{"formula": "Al4 As2 Ga1 In1 P4", "sg": "Cm, No. 8", "xc": "r²SCAN", "hole mass (harmonic mean over directions) [m_e]": 0.294}